DFT results

| formula | system | functional | result |
|---|---|---|---|
| Ge(100)-(2×1) with H-Ge-Ge-H surface dimers (one H per dimer atom) | reaction SiH4 → SiH3* + H*, 1.28 nm² cell | r2SCAN+rVV10 | bond distance of the new Si-Ge bond in the final state 2.38 angstrom; bond distance of the new H-Ge bond in the final state 1.53 angstrom |
| otherwise hydrogen-covered silicon (001)-(2×1) surface with SB steps in the rebonded configuration | reaction SiH4(g) → SiH3* + H* (dissociative adsorption) at two neighbouring rebonded atoms at a step's foot (bare Ge and bare Ge), 4.73 nm² cell | r2SCAN+rVV10 | product-state bond length of the newly formed Si–Ge bond 2.37 angstrom; product-state bond length of the newly formed H–Ge bond 1.54 angstrom |